DFT-PBEsol gives Bi diffusion along the Σ5 (310)[001] symmetric tilt grain boundary in fcc Rh (remark: the same calculation in r2SCAN missed its lab check) an energy of the substitutional Bi above the most stable state of Bi there of 0.00 eV, an energy of the pair of substitutional Bi and a vacancy on Rh sites above the most stable state of Bi there of 0.56 eV and an energy of the Bi interstitial or interstitialcy above the most stable state of Bi there of 1.02 eV.